Calculated properties

ωB97M-V on a saddle from the learned potential OrbMol-v2 run on WO2Cl2 + Al(C2H5)3 → WO2(C2H5)Cl + Al(C2H5)2Cl (gas-phase ligand exchange) (remark: not checked against measurements; DFT didn't confirm this saddle) finished: transition-state electronic energy relative to the separated reactants (singlet path) = -55.8 kJ/mol